Crystal & Symmetry & Functional & Incompressibility [GPa] \\
\hline
MgSnO3 & R32 & PBEsol & 157 \\
TaSiC2 & R3m & PET-OMat-S (machine-learned potential) & 193 \\